Simulation summary

r²SCAN run on Co2HfSi2 (I4/mmm) finished: crystal density = 8.96 g/cc, ΔE vs. competing phases = -11 meV atom⁻¹, crystal binding energy relative to isolated atoms = 5.72 eV atom⁻¹, density of states at the Fermi energy = 0.40 per eV per atom
r2SCAN+rVV10 run on Al2Ca5Sb6 (Pbam) finished: crystal density = 4.35 g/cc, ΔE vs. competing phases = -20 meV atom⁻¹, crystal binding energy relative to isolated atoms = 3.66 eV atom⁻¹ [experiment: density 4.31 g/cm³ (theoretical density from unit cell)]
r2SCAN+U run on defect chalcopyrite CdGa2S4 (I-4) finished: crystal density = 3.95 g/cc, ΔE vs. competing phases = -30 meV atom⁻¹ [experiment: density 4.03 g/cm³ (defect chalcopyrite)]
r2SCAN+rVV10 run on LaCa3Sb3 (P213) finished: crystal density = 4.79 g/cc, ΔE vs. competing phases = -20 meV atom⁻¹, crystal binding energy relative to isolated atoms = 4.08 eV atom⁻¹